Compound & System & Method & Remark & Result \\
\hline
Mo(110) slab with a p(2×1) array of O adatoms in threefold-coordinated hollows (½ monolayer) & N atom (bonded to 2 C and Zr, and to Mo of the surface; one of 3 alike) of intact adsorbed ZrCp(NMe2)3, coverage 0.89 per nm² & PBEsol ΔSCF on r²SCAN+rVV10 geometries & its lab check passed, but had no case like this; at best metastable, as a reacted form is lower & N 1s XPS peak position on a Fermi-referenced binding-energy scale calibrated with one measured line 398.11 eV \\
TiN(111) with a mixed O/OH termination (O:OH = 2:1) filling all sites of the next N layer & N atom (bonded to 3 Ti of the surface) of adsorbed atomic N, coverage 1.08 per nm² & PBEsol ΔSCF on r²SCAN+rVV10 geometries & its lab check passed, but had no case like this; an idealized termination; a bond of the surface opens & N 1s XPS peak position on a Fermi-referenced binding-energy scale calibrated with one measured line 396.18 eV; N 1s binding energy shift relative to the substrate peak -1.25 eV \\
β-Si₃N₄(0001) surface with 6.0 NH₂ and 6.0 NH groups per nm² & N atom (in C4H12HfN2; bonded to 2 C and Hf; one of 2 alike) of the adsorbed product of the step N-H* + N-Hf(NMe2)3* → (N)2Hf(NMe2)2* + HNMe2 (earlier: Hf(NMe2)4 binds at N-H and loses NMe2 as HNMe2), coverage 0.67 per nm² & r²SCAN ΔSCF on r²SCAN+rVV10 geometries & its lab check passed, but had no case like this; the product may have lower forms & nitrogen 1s ionisation energy referred to the adsorbate-free surface's vacuum level after calibration against a single measured line 401.63 eV; N 1s binding energy shift relative to the substrate peak 1.21 eV; initial-state N 1s chemical shift referenced to the substrate signal 0.84 eV; screening component of the substrate-referenced nitrogen 1s binding-energy shift 0.37 eV \\
gaseous trihydrido(trimethylamine)aluminium (AlH3(NMe3)) & N atom (bonded to 3 C and Al), isolated molecule & r²SCAN ΔSCF on r²SCAN+rVV10 geometries & its lab check passed, but lacked some of these elements & nitrogen 1s ionisation energy referred to the vacuum level and calibrated against one measured line 406.57 eV; EB(N 1s) − EB(N 1s of N bonded to 3 H in gas-phase NH₃) 1.05 eV; initial-state contribution to the nitrogen 1s chemical shift from nitrogen with 3 bonded hydrogen neighbours in NH₃ vapour 2.57 eV; screening contribution to the N 1s binding energy shift with respect to N bound to 3 H atoms in gaseous NH₃ -1.52 eV \\
uncovered (111) face of rhodium & N atom (in C6H18N3Si; bonded to 2 C and Si) of reacted SiH(NMe2)3 (split into C6H18N3Si (on Rh) and H (on Rh)), coverage 1.01 per nm² & r²SCAN ΔSCF on r²SCAN+rVV10 geometries & its lab check passed, but had no case like this; other products may be lower; the hole is probably overscreened in this small cell & N 1s XPS peak position on a Fermi-referenced binding-energy scale calibrated with one measured line 398.37 eV \\
TiSi₂(001) (Strukturbericht C54, clean surface) & N atom (in C2H6N; bonded to 2 C, and to Si of the surface) of reacted Sn(NMe2)4 (split into C2H6NSn (on Si and Ti), 2 × C2H6N (on Ti) and C2H6N (on Si)), coverage 0.64 per nm² & r²SCAN ΔSCF on r²SCAN+rVV10 geometries & its lab check passed, but had no case like this; the thin slab distorts; the surface is metastable, as it has a lower form; other products may be lower & N 1s XPS peak position on a Fermi-referenced binding-energy scale calibrated with one measured line 398.51 eV \\
uncovered (0001) face of ruthenium & N atom (bonded to 2 H and C, and to Ru of the surface) of intact adsorbed aniline, coverage 0.99 per nm² & r²SCAN ΔSCF on r²SCAN+rVV10 geometries & its lab check passed, but had no case like this & N 1s XPS peak position on a Fermi-referenced binding-energy scale calibrated with one measured line 400.55 eV \\
α-cristobalite SiO₂(101) surface with 4.9 single silanol groups per nm² & N atom (in C9H24HfN3; bonded to 2 C and Hf; one of 3 alike) of the adsorbed product of the step O-H* + Hf(NEtMe)4 → O-Hf(NEtMe)3* + HNEtMe, coverage 0.61 per nm² & r²SCAN ΔSCF on r²SCAN+rVV10 geometries & its lab check passed, but had no case like this; the product may have lower forms & nitrogen 1s ionisation energy referred to the adsorbate-free surface's vacuum level after calibration against a single measured line 402.93 eV \\
InGaZnO₄ (amorphous, bare surface) & N atom (bonded to 2 C and In, and to Zn of the surface) of intact adsorbed In(NMe2)3, coverage 0.86 per nm² & HSE06 ΔSCF on r²SCAN+rVV10 geometries & its lab check passed, but had no case like this; one small patch, and a learned potential made the glass & nitrogen 1s ionisation energy referred to the adsorbate-free surface's vacuum level after calibration against a single measured line 404.52 eV \\
gaseous tris(N,N'-diisopropylformamidinato)indium (In(iPr-fmd)3) & N atom (bonded to 2 C and In; one of 6 alike), isolated molecule & r²SCAN ΔSCF on r²SCAN+rVV10 geometries & its lab check passed, but lacked some of these elements & nitrogen 1s ionisation energy referred to the vacuum level and calibrated against one measured line 402.72 eV; EB(N 1s) − EB(N 1s of N bonded to 3 H in gas-phase NH₃) -2.80 eV; initial-state contribution to the nitrogen 1s chemical shift from nitrogen with 3 bonded hydrogen neighbours in NH₃ vapour -0.25 eV; screening contribution to the N 1s binding energy shift with respect to N bound to 3 H atoms in gaseous NH₃ -2.55 eV \\
hydrogen-terminated 4H-SiC(0001) with a single Si–H bond on every outermost Si atom & N atom (in N2, which has no bond to the surface; bonded to N; accepting an H bond from O; one of 2 alike) of reacted N2O (split into N2 (with no bond to the surface) and OH (with H from the slab, on Si)), coverage 1.02 per nm² & HSE06 ΔSCF on r²SCAN+rVV10 geometries & other products may be lower; less sure, as electrons probably drifted into a level that the hole pulls down; a charge-transfer final state, so the main line may lie higher & nitrogen 1s ionisation energy referred to the adsorbate-free surface's vacuum level after calibration against a single measured line 407.89 eV \\
Si(100)-(2×1), with one OH and one H on each dimer, and every OH on the same side of the row & N atom (in C12H33HfN4; bonded to 2 C and Hf; accepting an H bond from O; one of 3 alike) of reacted Hf(NEtMe)4 (turned into C12H33HfN4 (with H from the slab, on O)), coverage 0.42 per nm² & PBEsol ΔSCF on r²SCAN+rVV10 geometries & its lab check passed, but had no case like this; other products may be lower & nitrogen 1s ionisation energy referred to the adsorbate-free surface's vacuum level after calibration against a single measured line 402.22 eV \\